Computed values

We ran DFT-r2SCAN on Nd₂Ir₂O₇ (neodymium iridate) (Fd3̄m) (species: O2) and found that its mean energy to give off all its O2 is 6.06 eV per molecule and its mass that it can give off as O2 is 14.3 %.